- aqueous-phase scission of the silicon–oxygen bond in Si(OH)3-OSiH3 (a molecular model for SiO2) by NH3, 1 M etchant, 3 more waters treated explicitly, associative channel: r2SCAN-D4/SMD//B3LYP-D4 (remark: this method missed its lab check) complexation free energy at 25 °C (reactant complex minus separated reactants) 12.6 kJ/mol, ΔG‡(TS1) vs. separated reactants (Si–N formation, 25 °C) 50.1 kJ/mol, G_rel of the intermediate (adduct, 25 °C, separated reactants as reference) 37.7 kJ/mol, free energy of the second transition state (Si–O bond breaking) relative to the isolated reactants at 25 °C 101.4 kJ/mol, Gibbs free energy of the product complex relative to the separated reactants at 25 °C 65.9 kJ/mol
- amorphous SiO2 surface bearing 4.1 OH groups per nm², inhibitor layer of imidazole (bound by imidazole → imidazole*), surface cell area 1.45 nm², 0.7 molecules nm⁻²: transition-state theory on ωB97M-V//r2SCAN+rVV10 (remark: r2SCAN+rVV10 missed its lab check on layers' densities and losses; one patch of a glass that a learned potential made; the slab has a lower form; this layer may not form) 150 °C rate constant for desorption as the intact molecule, as log10(k/s⁻¹) 2.9, 250 °C rate constant for desorption as the intact molecule, as log10(k/s⁻¹) 5.6, 350 °C rate constant for desorption as the intact molecule, as log10(k/s⁻¹) 7.4, 450 °C rate constant for desorption as the intact molecule, as log10(k/s⁻¹) 8.7